| Crystal | Space group | System | Method | Remark | Migration barrier [eV] |
|---|---|---|---|---|---|
| cubic Ag | Fm-3m, no. 225 | Ta solute–vacancy exchange jump into a neighboring Ag site, 2.9 Å jump with fractional vector 0, 0.5, 0.5 | DFT-r2SCAN | not checked against measurements; not relaxed in its magnetic state | 0.83 |
| orthorhombic HfSi2 | Cmcm, no. 63 | vacancy-mediated Hf self-diffusion jump, 3.64 Å jump with fractional vector 0, 0, -1 | DFT-r2SCAN | not checked against measurements; another atom leaves its site on the way | 5.53 |